Simulation summary

| crystal | case | method | remark | result |
|---|---|---|---|---|
| gas-phase dissociative electron attachment e⁻ + MoO(NMe2) → MoO + NMe2⁻ | - | B2GP-PLYP-D3(BJ)//ωB97X-D3(BJ) | not checked against measurements | thermochemical threshold energy at 0 K 3.31 eV |
| TiN(111), with a full layer of O in the places of the next N, after adsorbing 9.7 F per nm² | reaction F(g) → F(surface), 0.93 nm² cell | r2SCAN+rVV10 | not checked against measurements; a rebuilt layer, which a real surface needn't reach | mean reaction energy (from zero up to this coverage) -4.64 eV |